Calculated properties

Br at the Σ5 (310)[001] symmetric tilt grain boundary in fcc Cu, one solute atom per 0.81 nm²
functional: RPBE
remark: the same calculation in r2SCAN missed its lab check
segregation energy at the most stable site, relative to a substitutional site in bulk Cu (negative = favorable segregation): -1.03 eV

interfacial Re at coincident Cu(111)/Ru(0001), 1 solute per 0.72 nm², 13:12 surface unit cell match, twist angle 16.1°, Ru strain -2.7% and -2.7%
functional: DFT (PBEsol)
remark: not checked against measurements; an idealized interface, with no sites tried inside the Ru
segregation energy at the most stable site, relative to a substitutional site in bulk Cu (negative = favorable segregation): -1.09 eV